Computed values

r2SCAN gives Ag2MgTeS4 in Imma a C44 of 25.0 GPa, a C55 of 26.0 GPa and a C66 of 28.8 GPa.
r2SCAN+rVV10 predicts that C14H18BrNOS in No. 4 has a C44 of 4.3 GPa, a C55 of 5.1 GPa, a C66 of 4.7 GPa, a C15 of 3.6 GPa, a C25 of 0.3 GPa and a C35 of 1.0 GPa.